Computed values

Calculations on Y5Co2Ir (#140) with r2SCAN meta-GGA yield an Y 4d PDOS at E_F (states/eV/Y atom) of 0.71, a Co 3d PDOS at E_F (states/eV/Co atom) of 0.60 and an Ir 5d PDOS at E_F (states/eV/Ir atom) of 0.17.